Simulation summary

| formula | case | theory | remark | change in electron barrier height on polarisation reversal (pointing away from the electrode minus towards it) [eV] |
|---|---|---|---|---|
| a shorted capacitor of wurtzite Al0.67Sc0.33N (0001) between Mo(110) electrodes | 8 cation planes thick, ordered alloy with zigzag chains of the rarer cation, bcc Mo strained to fit the film, single domain, with Si in place of all the outermost cations at its top interface, at the top electrode | PBEsol on r2SCAN+rVV10 geometries | the same calculation in r2SCAN+rVV10 missed its lab check; an interface reacted; includes any change in the interface's bonding | -1.16 |
| MFM capacitor at V = 0 (film: Pca21 Hf0.5Zr0.5O2 (001), both electrodes: TaN (111) with Ta termination) | 8 cation planes thick, ordered alloy, rock-salt TaN strained to fit the film, abrupt single-domain model, polarization counted from cubic fluorite, with 1/2 H added for each outermost cation at its top interface, at the top electrode | PBEsol with a finer k-mesh on r2SCAN+rVV10 geometries | the same calculation in r2SCAN+rVV10 missed its lab check; an electrode reconstructed; includes any change in the interface's bonding | -0.12 |
| short-circuited Mo(110)/Pca2_1-Hf0.5Zr0.5O2(001)/Mo(110) heterostructure | 8-cation-layer monodomain film, cation-ordered, biaxially strained by -2%, sharp interfaces, bcc Mo electrodes strained to the film lattice, P referenced to cubic fluorite | PBEsol on r2SCAN+rVV10 geometries | the same calculation in r2SCAN+rVV10 missed its lab check; includes any change in the interface's bonding | -0.24 |
| short-circuited metal-insulator-metal stack (metal: Ni(111), insulator: wurtzite Al0.86Sc0.14N(0001)) | MFM stack with abrupt interfaces, single-domain FE of 8 cation layers, lower-fraction cation in ordered zigzag chains, FCC nickel strained to the FE lattice | LDA on r2SCAN+rVV10 geometries | the same calculation in r2SCAN+rVV10 missed its lab check; includes any change in the interface's bonding | -0.23 |